Computed values

r2SCAN+U run on CeFeO3 (Pnma) finished: net magnetic moment μ = 0.00 Bohr magnetons per atom
r2SCAN+U run on CuFeO3 (R-3) finished: net magnetic moment μ = 0.60 Bohr magnetons per atom
r²SCAN run on Ba2TcO3(OH)2 (P2/m) finished: net magnetic moment μ = 0.00 Bohr magnetons per atom
r²SCAN run on SrNbS2 (R-3m) finished: net magnetic moment μ = 0.75 Bohr magnetons per atom
r2SCAN+rVV10 run on KNbCl6 (potassium hexachloroniobate(V)) (I-4) finished: net magnetic moment μ = 0.00 Bohr magnetons per atom
r²SCAN run on K2NaInP2 (Ibam) finished: net magnetic moment μ = 0.00 Bohr magnetons per atom
GGA-PBE run on Lu2O2Te (I4/mmm) finished: net magnetic moment μ = 0.00 Bohr magnetons per atom
r2SCAN+D4 run on C2N2S (Pmn21) finished: net magnetic moment μ = 0.00 Bohr magnetons per atom
r2SCAN+rVV10 run on MgSO3·6H2O (R3) finished: net magnetic moment μ = 0.00 Bohr magnetons per atom
r2SCANh run on AcCuOSe (P4/nmm) finished: net magnetic moment μ = 0.00 Bohr magnetons per atom
r2SCAN+rVV10 run on Ta4NbC3Sb (P-3m1) finished: net magnetic moment μ = 0.00 Bohr magnetons per atom
r²SCAN run on CeCo3B2 (P6/mmm) finished: net magnetic moment μ = 0.00 Bohr magnetons per atom
r²SCAN run on γ-triphosphorus pentanitride (Imm2) finished: net magnetic moment μ = 0.00 Bohr magnetons per atom
DFT-LDA run on Eu2Ir2GaSn3 (Cm) finished: net magnetic moment μ = 1.70 Bohr magnetons per atom
r²SCAN run on Tl2AgGaF6 (R3) finished: net magnetic moment μ = 0.00 Bohr magnetons per atom
vdW-DF-cx run on MgPtO3 (R3c) finished: net magnetic moment μ = 0.00 Bohr magnetons per atom
r2SCAN+U+rVV10 run on Rb2MnCl6 (Fm-3m) finished: net magnetic moment μ = 0.00 Bohr magnetons per atom
r²SCAN run on Zn3N2 (zinc nitride) (P6/mmm) finished: net magnetic moment μ = 0.00 Bohr magnetons per atom
GGA-PBE run on Ba4Fe3GeO12 (Im-3) finished: net magnetic moment μ = 0.60 Bohr magnetons per atom
r²SCAN run on Ca2YbTaO6 (P2_1/c) finished: net magnetic moment μ = 0.00 Bohr magnetons per atom
r²SCAN run on SrBC2Cl (P1) finished: net magnetic moment μ = 0.00 Bohr magnetons per atom
GGA-PBEsol run on CsBaAsP6 (P2_1/m) finished: net magnetic moment μ = 0.00 Bohr magnetons per atom
r2SCAN+rVV10 run on K2Fe3CuAs4 (Ibam) finished: net magnetic moment μ = 0.30 Bohr magnetons per atom
r²SCAN run on IrGe (Pnma) finished: net magnetic moment μ = 0.00 Bohr magnetons per atom
r2SCAN+U run on SrFe2O4 (I-4) finished: net magnetic moment μ = 0.00 Bohr magnetons per atom
r²SCAN run on LiBC2 (C2) finished: net magnetic moment μ = 0.00 Bohr magnetons per atom
r²SCAN run on ScFeRhGe (F-43m) finished: net magnetic moment μ = 0.00 Bohr magnetons per atom
r2SCAN+rVV10 run on TaNb4MoSn2 (P-4m2) finished: net magnetic moment μ = 0.00 Bohr magnetons per atom
GGA-PBE run on KLiPt3 (P-6m2) finished: net magnetic moment μ = 0.12 Bohr magnetons per atom
r²SCAN run on PrMg2PdSi (I4/mmm) (remark: 4f moments left out) finished: net magnetic moment μ = 0.05 Bohr magnetons per atom
r2SCANh run on BiHfO3Br (C2/m) finished: net magnetic moment μ = 0.00 Bohr magnetons per atom
r2SCAN+rVV10 run on ZrMoI7 (Cm) finished: net magnetic moment μ = 0.22 Bohr magnetons per atom